Simulation summary

When tetragonal W2AuAl5 (P4/mmm) (+1% isotropic strain within the (001) plane) is calculated with PBE (remark: doubtful), the near-Fermi-level density of states (DOS, window half-width ≈ 0.2 eV) is 0.201 states/eV per atom.
We ran PBE on Fe12Co9Ga2B6 (Fm-3m) and found that its mean atomic volume is 10.1 Å^3/atom.
When orthorhombic tin (Sn) (Fmmm) is calculated with LDA, the near-Fermi-level density of states (DOS, window half-width ≈ 0.4 eV) is 0.547 states/eV per atom.
We ran PBEsol on trigonal AgIn (P3m1) (remark: doubtful) and found that its near-Fermi-level density of states (DOS, window half-width ≈ 0.2 eV) is 0.343 states/eV per atom and its mean magnitude of the group velocity on the Fermi surface is 10.08 10⁵ m/s.
We ran PBE on trigonal ordered Cs0.5Li1.5S (P-3m1) and found that its Debye temperature derived from elastic moduli is 136.8 K.
We ran PET-MAD-S 1.6 (machine-learned potential) on trigonal ordered Sn0.125Ge0.875 (P3m1) and found that its bulk modulus B0 is 56 GPa.
We ran PBE+D3 on AlSb (F-43m) and found that its ΔHf is -0.16 eV/atom. Experiment gives it a formation enthalpy of -50.4 kJ/mol (zincblende, 298.15 K).
When monoclinic SnGe4Si (P2_1) is calculated with r2SCAN, the calculated energy gap is 0.24 eV.